Simulation summary

crystal, space group, method, remark, result
Sr₂InSn, No. 225, PET-OMat-S (machine-learned potential), -, elastic constant C11 26.51 GPa; elastic constant C12 26.93 GPa; elastic constant C44 24.62 GPa
InSn3, I4/mmm, PET-MAD-S 1.6 (machine-learned potential), doubtful: it relaxed to a cell whose proportions differ from the given one's by over 8%, elastic constant C11 50.10 GPa; elastic constant C12 51.33 GPa; elastic constant C13 41.93 GPa; elastic constant C33 45.53 GPa; elastic constant C44 11.96 GPa